DFT results

| Crystal | Space group | Theory | Highest polar longitudinal frequency [cm-1] |
|---|---|---|---|
| Ba4Hf3O10 | I4/mmm | r2SCAN meta-GGA | 683 |
| RbSmTe2 | R-3m | r2SCAN and r2SCAN+rVV10 | 162 |
| monoclinic Mo8O23 | P2/c | r2SCAN+U and PBEsol+U | 1011 |
| bronze-phase TiO2 | - | r2SCAN meta-GGA | 1032 |
| Ag2CdGeS4 | Pna2_1 | r2SCAN meta-GGA | 399 |
| La2Mn2O3Se2 | I4/mmm | r2SCAN and PBEsol+U | 525 |
| La2MgMoO6 | P-1 | r2SCAN+U and HSE06 | 707 |
| BaSr(SeO3)2 | R-3 | r2SCAN meta-GGA | 809 |